PET-OMAD-S+D3(BJ) (machine-learned potential) predicts that alpha-quartz-type CO₂ (at 9 GPa) has a ΔH relative to P6222 of -222.7 meV/atom.